Calculated properties

compound & system & method & remark & ⁶⁷Zn NMR quadrupolar coupling parameter C_Q [MHz] \\
\hline
amorphous InGaZnO$_{4}$ & Zn atom (bonded to 5 O; 3.31 Å from the defect) at an O vacancy (charge +2; the missing O was bonded to 1 In, 1 Ga and 1 Zn; nearest metals Zn at 2.0 Å, Ga at 2.3 Å, In at 2.5 Å, Ga at 3.1 Å and Ga at 3.3 Å) & LAK on r2SCAN geometries & such values missed their lab check; a learned potential made the glass & -22.0 \\